B2GP-PLYP-D3(BJ)//ωB97X-D3(BJ) predicts that the gas-phase dissociation S(OH) → S + OH (remark: not checked against measurements) has a bond dissociation energy at 0 K of 3.18 eV.

PBE0-D3(BJ)//ωB97X-D3(BJ) predicts that the gas-phase dissociation Zr(CF3)(OMe)3 → Zr(OMe)3 + CF3 (remark: not checked against measurements) has a bond dissociation energy at 0 K of 3.08 eV.

CCSD(T)//ωB97X-D3(BJ) gives the splitting of a free RuF(CO)3 molecule into neutral Ru(CO)3 and F fragments (remark: not checked against measurements) a bond dissociation energy at 0 K of 4.17 eV.

ωB97M-V//ωB97X-D3(BJ) predicts that the removal of NCO from gaseous TaF4(NCO) to leave TaF4 (remark: not checked against measurements) has a bond dissociation energy at 0 K of 4.55 eV.